Calculated properties

TPSS predicts that copper(III) oxide (Pn-3m) (same cell size and shape as Ag2O3) has a total magnetic moment per atom of 0.00 Bohr magnetons per atom.